- hcp Ru (33-65)[1-100] symmetric tilt boundary: r²SCAN shortest Ru-Ru contact 2.35 Å